FeGa$_2$MnPt$_4$ (space group #123), iron-site aluminum (AlFe), 1 in every 4 substituted; r2SCAN+rVV10 (remark: doubtful: it includes the strain energy of another functional's geometry); substitutional energy: -1.5 eV
Au$_5$Ga$_2$LaSn (space group #123), gallium-site copper (CuGa), 1 in every 8 substituted; hybrid DFT (HSE06); substitutional energy: 0.8 eV
CaMgAl4 (space group F-43m), Y substituting for Ca, 1 in 8; vdW-DF-cx (remark: doubtful: it includes the strain energy of another functional's geometry); substitutional energy: -0.5 eV
GaIn$_5$S$_3$Se$_3$ (space group #156), gallium-site lead (PbGa), 1 in every 4 substituted; HSE06+D3(BJ) (remark: doubtful: it includes the strain energy of another functional's geometry); substitutional energy: 1.8 eV
AuHfIn (space group #216), gold-site cadmium (CdAu), 1 in every 16 substituted; WC (remark: doubtful: it includes the strain energy of another functional's geometry); substitutional energy: 2.1 eV
AlCr$_8$Zr$_3$ (space group #156), zirconium-site hafnium (HfZr) (next to 12 Cr and 4 Zr), 1 in every 9 substituted; r2SCAN+SOC; substitutional energy: -0.3 eV
IrMgP (space group #14), iridium-site rhodium (RhIr), 1 in every 8 substituted; DFT (PBEsol); substitutional energy: -0.4 eV
copper(I) dicyanamide (space group #63), copper-site tin (SnCu), 1 in every 6 substituted; DFT (LDA) (remark: doubtful: it includes the strain energy of another functional's geometry); substitutional energy: 1.2 eV
InRu$_2$Ta (space group #123), indium-site tin (SnIn), 1 in every 8 substituted; MACE-MPA-0+D3(BJ) (machine-learned potential); substitutional energy: -0.1 eV
CsFO$_7$P$_2$Si (space group #4), phosphorus-site antimony (SbP) (site 2 of 2), 1 in every 8 substituted; PET-OMat-S (machine-learned potential) (remark: doubtful: the cell isn't fully relaxed); substitutional energy: 4.8 eV
Ba$_3$La$_4$O$_9$ (space group #146), lanthanum-site lutetium (LuLa) (site 4 of 4), 1 in every 8 substituted; DFT (r2SCAN); substitutional energy: -1.0 eV
cotunnite hafnium oxide (space group #62), hafnium-site calcium (CaHf), 1 in every 16 substituted; DFT (PBEsol) (remark: doubtful); substitutional energy: 6.1 eV
I$_5$KSn$_2$ (space group #69), tin-site lead (PbSn), 1 in every 8 substituted; PET-MAD-S 1.6 (machine-learned potential); substitutional energy: -0.7 eV
Zr2PdNiCu2In2 (space group P-4m2), Cd substituting for Cu (site 2 of 2), 1 in 8; MACE-MPA-0 (machine-learned potential); substitutional energy: 0.4 eV
P$_3$Rh$_4$Sr (space group #123), phosphorus-site sulfur (SP) (4-fold site), 1 in every 12 substituted; r2SCAN+SOC; substitutional energy: 0.4 eV
AgPd$_9$Sn$_2$ (space group #123), palladium-site copper (CuPd) (site 2 of 4), 1 in every 18 substituted; DFT (r2SCAN); substitutional energy: 0.2 eV
Al$_3$AuGe$_2$Y$_3$ (space group #157), yttrium-site hafnium (HfY), 1 in every 9 substituted; hybrid DFT (HSE06); substitutional energy: 1.2 eV
Rh$_2$RuZr$_3$ (space group #123), ruthenium-site manganese (MnRu), 1 in every 4 substituted; PET-OMat-S (machine-learned potential); substitutional energy: 0.8 eV
Al$_5$AsPSb$_3$ (space group #160), aluminum-site germanium (GeAl) (next to 3 P and 1 Sb), 1 in every 20 substituted; r2SCAN+rVV10; substitutional energy: 1.7 eV
cobalt distannide (space group #140), cobalt-site copper (CuCo), 1 in every 8 substituted; OFR2 (remark: doubtful: it includes the strain energy of another functional's geometry); substitutional energy: 0.4 eV
Cd$_3$STe$_2$ (space group #1), tellurium-site arsenic (AsTe) (site 1 of 4), 1 in every 8 substituted; hybrid DFT (HSE06) (remark: doubtful: it includes the strain energy of another functional's geometry); substitutional energy: 1.8 eV
nickel aluminate (space group #141), nickel-site rhodium (RhNi), 1 in every 4 substituted; DFT (r2SCAN) (remark: doubtful: the run may have ended in a false, metastable or unconverged electronic or spin state); substitutional energy: 1.4 eV
GaInP$_2$ (space group #115), phosphorus-site tellurium (TeP) (next to 4 In), 1 in every 12 substituted; hybrid DFT (HSE06) (remark: doubtful: it includes the strain energy of another functional's geometry); substitutional energy: 1.4 eV
CaBi2SnO6 (space group R3), Ti substituting for Sn, 1 in 4; MACE-MPA-0 (machine-learned potential); substitutional energy: -4.3 eV